In₆Ga₂Te₃Se₅ (P3m1), neutral Se vacancy (V_Se) (site 4 of 5), 48 atoms/cell
functional: rVV10
mean outward shift of the defect site's first shell of neighbours: -0.348 Å
largest shift of a host atom: 0.349 Å

(112̄0) Ta₂WMoP₄ surface (P6̄m2), film 8.1 angstroms in thickness
functional: DFT-PBEsol
work function: 4.4 eV

Sr₂NbN₃ (C2/c)
functional: rev-vdW-DF2
theoretical widest gap near the Fermi level: 2.373 eV
theoretical gap between filled and empty levels: 2.373 eV

La2Rh3CuGa4 (P-4m2), Sn substituting for Ga (site 2 of 3), 1 in 16
functional: r2SCAN+SOC
density of states within about 0.4 eV of the Fermi level: 0.655 states/eV per atom

Cs₂TlTiCl₆ (Fm3̄m)
functional: PBEsol+DMFT
largest lasting moment of a d shell in the paramagnet: 0.998 μB
largest instantaneous moment of a d shell: 1.393 μB

CoMg7Zn (P-6)
functional: PET-OMat-S (machine-learned potential)
volume: 20 Å³/atom

(110) NiTaO₄ surface (I4₁md), film 4.6 angstroms in thickness
functional: N12-SX
magnetic moment: 0.2 μB/atom

Rb₂Cu₂TiTe₄ (C222), Sb incorporated on the Te sublattice (Sb_Te), 1 in every 16 substituted
functional: MACE-MPA-0 (machine-learned potential)
substitution energy: 1.4 eV

Ti₈Mn₂Co₅Rh (I4/mmm)
functional: DFT (r2SCAN)
density of states within about 0.4 eV of the Fermi level: 0.583 states/eV per atom
spin polarisation near the Fermi level: 49.75 %
largest spin moment on one atom: 1.381 μB

Mg8Pt2Bi3 (Cmmm)
functional: DFT-PBEsol
elastic Debye temperature: 208.8 K

Sc₂HfZn₆ (P6/mmm)
functional: DFT-PBEsol
density of states within about 0.2 eV of the Fermi level: 0.716 states/eV per atom
shear modulus (Hill average): 65.23 GPa
Young's modulus (Hill average): 160.4 GPa
elastic constant C11: 211.2 GPa
elastic constant C12: 50.16 GPa
elastic constant C13: 61.32 GPa

(100) ErSF surface (P4/nmm), film 3.7 angstroms in thickness
functional: sX-LDA
remark: not the ground state; doubtful: this k-mesh is coarse for a metal
ionization potential: 7.0 eV

TaRu₃Si₂ (P4/mmm)
functional: DFT-PBEsol
bulk modulus: 276 GPa

LiGaPb₂O₆ (P3̄1m)
functional: MACE-MPA-0 (machine-learned potential)
lowest optical phonon at the zone centre (negative if imaginary): 38.75 cm⁻¹

Ca2Pd4SnGe3 (P-4m2), Si substituting for Ge (4-fold site), 1 in 12
functional: optB88-vdW
remark: doubtful: it includes the strain energy of another functional's geometry
substitution energy: 0.1 eV

RbKAuSb (Ama2), neutral K vacancy, 32-atom cell
functional: PBE0
theoretical widest gap near the Fermi level: 1.353 eV
net spin moment of the cell: 1 μB
largest spin moment on one atom: 0.196 μB

Ga6P2As3Sb (Cm), (010) surface, 12.0 Å film
functional: DFT-PBEsol
ionization potential: 5.0 eV

(100) Pt₇Ag₄ surface (C2/m), film 8.9 angstroms in thickness
functional: hybrid DFT (HSE06)
work function: 4.6 eV

La₂Ni₄GeP₃ (P4mm)
functional: TASK
density of states within about 0.4 eV of the Fermi level: 0.468 states/eV per atom

Ca3PtGa3Sn2 (P-62m), (10-10) surface, 18.7 Å film
functional: DFT (r2SCAN)
work function: 3.4 eV

WRhPtNi (I4̄m2), neutral Ni-on-W antisite (Ni_W), 32 atoms/cell
functional: MS-B86bl
density of states within about 0.4 eV of the Fermi level: 0.832 states/eV per atom

(110) Ti₃WCo₂ surface (P4/mmm), film 8.6 angstroms in thickness
functional: r2SCAN+rVV10
surface energy: 2.6 J/m2

Pb4SnSeTe4 (R-3m), (11-20) surface, 4.5 Å film
functional: hybrid DFT (HSE06)
theoretical smallest direct gap: 1.667 eV

CrCuAl (P4/nmm), Zn incorporated on the Al sublattice (Zn_Al), 1 in every 8 substituted
functional: BEEF-vdW
substitution energy: 0.7 eV